{"formula": "YbCuAs2", "sg": "P4/nmm, tetragonal", "xc": "AM05", "density of states within about 0.4 eV of the Fermi energy [states/eV per atom]": 0.279}
{"formula": "YHf2Zr3N6", "sg": "P-1, triclinic", "case": "neutral Zr-on-Hf antisite, 36-atom host supercell", "xc": "HSE06", "density of states within about 0.4 eV of the Fermi energy [states/eV per atom]": 0.258}
{"formula": "padmaite (PdBiSe)", "xc": "v2-sregTM", "density of states within about 0.4 eV of the Fermi energy [states/eV per atom]": 0.414}
{"formula": "TiV3Mo4Pd4", "sg": "I4mm, tetragonal", "xc": "LDA", "density of states within about 0.4 eV of the Fermi energy [states/eV per atom]": 0.856}
{"formula": "ScCo2Ga3", "sg": "Cmcm, orthorhombic", "xc": "PBEsol", "density of states within about 0.4 eV of the Fermi energy [states/eV per atom]": 0.570, "Voigt–Reuss–Hill shear modulus [GPa]": 55.35, "VRH Young's modulus [GPa]": 145.6, "isotropic Poisson ratio (VRH)": 0.315, "longitudinal wave velocity of the polycrystalline aggregate [km s⁻¹]": 5.338, "polycrystalline shear wave velocity [km s⁻¹]": 2.775}
{"formula": "La2AsTe", "sg": "R3m", "xc": "r²SCAN+D4", "density of states within about 0.4 eV of the Fermi energy [states/eV per atom]": 0.506}
{"formula": "InB4P3Sb2", "sg": "Cm, monoclinic", "xc": "rev-vdW-DF2", "density of states within about 0.4 eV of the Fermi energy [states/eV per atom]": 0.113}
{"formula": "V4Mo3Fe", "sg": "P4/mmm", "case": "neutral Mo vacancy (8-fold site), 32-atom cell", "xc": "PBEsol", "density of states within about 0.4 eV of the Fermi energy [states/eV per atom]": 0.924, "near-EF spin polarization [%]": 11.11, "total spin magnetic moment of the cell [μ_B]": 2.223, "maximum local spin moment [μ_B]": 1.123}
{"formula": "Mg2Hf2Ti", "sg": "I4/mmm, tetragonal", "case": "Zn dopant on a Mg site, site fraction 1/10", "xc": "r2SCAN", "density of states within about 0.4 eV of the Fermi energy [states/eV per atom]": 0.723}
{"formula": "WMo3N2", "sg": "P-4m2", "xc": "r²SCAN+SOC", "density of states within about 0.4 eV of the Fermi energy [states/eV per atom]": 0.585}
{"formula": "Sr5Ca2", "sg": "C2/m, monoclinic", "case": "Hf dopant on a Ca site, site fraction 1/8", "xc": "PBEsol", "density of states within about 0.4 eV of the Fermi energy [states/eV per atom]": 1.449}
{"formula": "Hf6TiN7", "sg": "I4/mmm, tetragonal", "case": "Zr dopant on a Hf site (site 1 of 3), with 16.7% zirconium", "xc": "HSE06", "density of states within about 0.4 eV of the Fermi energy [states/eV per atom]": 0.281}
{"formula": "Sc5Ge3", "sg": "P63/mcm, hexagonal", "case": "Na dopant on a Ge site, site fraction 1/12", "xc": "PBEsol", "density of states within about 0.4 eV of the Fermi energy [states/eV per atom]": 0.787}
{"formula": "Ti3Nb3Al10", "sg": "Cmmm, orthorhombic", "case": "Zr dopant on a Nb site (next to 12 Al), site fraction 1/6", "xc": "HSEsol", "density of states within about 0.4 eV of the Fermi energy [states/eV per atom]": 0.368}
{"formula": "Cu4Al", "sg": "P213, cubic", "case": "Pb dopant on an Al site, with 25% lead", "xc": "r²SCAN+SOC", "density of states within about 0.4 eV of the Fermi energy [states/eV per atom]": 0.223}
{"formula": "V2CS", "sg": "R-3m, rhombohedral", "case": "neutral S vacancy defect, 28-atom host supercell", "xc": "r2SCAN", "density of states within about 0.4 eV of the Fermi energy [states/eV per atom]": 0.707}